compound & symmetry & method & result \\
\hline
ZrSiAs & Pnma & r2SCAN meta-GGA & ρλ along the worst axis 40.8 ×10⁻¹⁶ Ω m² \\
ScZrGe & P4/nmm & r2SCAN meta-GGA & plasma energy 3.02 eV; r.m.s. Fermi speed 3.57 ×10⁵ m/s; ρ$_{0λ}$ product 20.6 ×10⁻¹⁶ Ω m²; smallest intraband plasma frequency 1.90 eV; maximum plasma frequency 3.45 eV; ρ × λ (best axis) 16.5 ×10⁻¹⁶ Ω m² \\
Y$_6$GaSe$_3$S$_2$ & C2/m & r2SCAN meta-GGA & elastic constant C$_{44}$ 66.7 GPa; elastic constant C$_{55}$ 66.7 GPa; elastic constant C$_{66}$ 50.8 GPa; elastic constant C$_{15}$ -23.1 GPa; elastic constant C$_{25}$ 22.7 GPa; elastic constant C$_{35}$ 0.1 GPa \\
Cs2ThI5Cl & I4mm & r2SCAN meta-GGA & r2SCAN gap without SOC 3.40 eV \\